Computed values

TaRuAu [I4mm], (110) surface, 4.7 Å film | HSEsol (remark: doubtful: it includes the strain energy of another functional's geometry) | surface energy σ 2.21 J/m²